Simulation summary

Task: estimate the DFT (r2SCAN) result for YSc2N in R-3m.
Answer: interband ε2 at 0.5 eV 55, interband ε2 at 0.75 eV 36, interband ε2 at 1 eV 32, interband ε2 at 1.25 eV 24, interband ε2 at 1.5 eV 14 and interband ε2 at 2 eV 9.8